r2SCAN meta-GGA run on hexagonal Mg2Zn5 (space group P6/mmm), spin polarization neglected finished: mass density = 5.53 g/cc, cohesion energy = 1.57 eV atom⁻¹, Fermi-level density of states = 0.32 per eV per atom
r²SCAN+rVV10 run on cubic AgPF6 (space group Fm-3m), (100) surface (remark: about 0.5 eV less on a face of like energy; the crystal distorts in a learned potential) finished: semilocal electron affinity χ = E_vac − E_C = 3.74 eV, E_vac − E_VBM (semilocal DFT) = 7.53 eV
HSE06 hybrid DFT run on Ga3BN4 (space group Cm) finished: electron complexity factor (HSE06) = 1, smallest principal electron effective mass (HSE06) = 0.29 m_e, largest principal electron effective mass (HSE06) = 0.34 m_e, smallest HSE06-calculated vertical energy difference between the electron band and the next band near the CB edge = 1.38 eV, assured electron Fermi-surface complexity factor N_v*K* at the HSE06 level = 1, assured conduction-band density of states effective mass at the HSE06 level = 0.30 m_e
r²SCAN+rVV10 run on monoclinic Tl2HgBr8 (space group C2/m) finished: average volume per atom = 32 A^3/atom